Simulation summary

ordered Zr0.5Ti1.5NbN3 in #123, +1.5% uniaxial strain along [100] / r2SCAN / N(E) within ~0.4 eV of E_F: 0.436 states/eV per atom / total energy per atom referenced to zero strain: 2.873 meV per atom / uniaxial stress (+ tensile, − compressive): 5.899 GPa
PbSiGe2 in P-4m2, -3% uniaxial strain along [110], other dimensions held / PBEsol / N(E) within ~0.4 eV of E_F: 0.151 states/eV per atom / total energy per atom referenced to zero strain: 6.780 meV per atom / uniaxial stress (+ tensile, − compressive): -2.699 GPa
AgAuNb2Sc2 in #2, C2/m order / revPBE / N(E) within ~0.4 eV of E_F: 0.793 states/eV per atom
Sb2Sr2CaFe2O8 in I4/mmm / optB88-vdW (remark: doubtful: the average over energy may be far from the value at the Fermi level itself, and can even change the other way) / N(E) within ~0.4 eV of E_F: 0.300 states/eV per atom / spin polarisation near the Fermi level: -49.79 %
Co4NiSi10 in R-3m, +1.5% shear strain between [1-100] and [0001] / PBEsol / N(E) within ~0.4 eV of E_F: 0.296 states/eV per atom / total energy per atom referenced to zero strain: 0.648 meV per atom / shear stress: 1.098 GPa
ReSeO6 in P6/mmm / PBEsol (remark: doubtful) / N(E) within ~0.4 eV of E_F: 0.187 states/eV per atom
MgZn2-type Os2Zr / r2SCAN / N(E) within ~0.4 eV of E_F: 0.854 states/eV per atom
PtSiW in #62 / PBE / N(E) within ~0.4 eV of E_F: 0.572 states/eV per atom
ZrTiGe2Si2 in P2 / r2SCAN / N(E) within ~0.4 eV of E_F: 0.343 states/eV per atom
spinel CuGa2O4 in Fd-3m / r2SCAN / N(E) within ~0.4 eV of E_F: 0.422 states/eV per atom / spin polarisation near the Fermi level: -97.31 % / maximum local spin moment: 0.649 μB
Ag6Au5In3 in #156 / PBE / N(E) within ~0.4 eV of E_F: 0.265 states/eV per atom
AlAs2B in #8, +1.5% biaxial strain in the (001) plane / r2SCAN / N(E) within ~0.4 eV of E_F: 0.138 states/eV per atom
MoN2Ti in #164, P-3m1 order with 25% unlike pairs / PBE / N(E) within ~0.4 eV of E_F: 0.363 states/eV per atom / total energy with respect to the Cc-ordered phase: 2.351 meV per atom
Co3CrNb2 in #194 / WC / N(E) within ~0.4 eV of E_F: 1.231 states/eV per atom
Ti2NiAl3 in Pmm2 / PBEsol / N(E) within ~0.4 eV of E_F: 0.761 states/eV per atom
NiPdRh4S8 in #216 / PBEsol / N(E) within ~0.4 eV of E_F: 0.621 states/eV per atom
Mn3RuS8 in #148 / PBEsol / N(E) within ~0.4 eV of E_F: 0.504 states/eV per atom / spin polarisation near the Fermi level: -93.55 % / maximum local spin moment: 1.063 μB
anti-Th3P4-type Bi3La4 / LDA / N(E) within ~0.4 eV of E_F: 0.966 states/eV per atom
CuFe2O6Sr3 in #123 / PBEsol / N(E) within ~0.4 eV of E_F: 0.427 states/eV per atom / spin polarisation near the Fermi level: -65.95 % / maximum local spin moment: 3.046 μB
Hf3V3Al6C10 in P-3m1, -2.25% biaxial strain in the (0001) plane / PBEsol / N(E) within ~0.4 eV of E_F: 0.235 states/eV per atom / total energy per atom referenced to zero strain: 18.99 meV per atom / mean biaxial stress (tension positive): -12.62 GPa
Ba2O6SnTa in #123, +4.5% biaxial strain in the (001) plane, other dimensions held / r2SCAN+SOC (remark: doubtful) / N(E) within ~0.4 eV of E_F: 0.157 states/eV per atom
Al4CuRu in #129, -2% biaxial strain in the (001) plane / PBEsol / N(E) within ~0.4 eV of E_F: 0.427 states/eV per atom
Pd4Y3 in #148, +4.5% uniaxial strain along [0001] / r2SCAN / N(E) within ~0.4 eV of E_F: 0.499 states/eV per atom / total energy per atom referenced to zero strain: 11.06 meV per atom / uniaxial stress (+ tensile, − compressive): 3.692 GPa
NbW2MoSe8 in Imm2, +2.25% biaxial strain in the (010) plane / PBE+D3(BJ) (remark: doubtful) / N(E) within ~0.4 eV of E_F: 0.270 states/eV per atom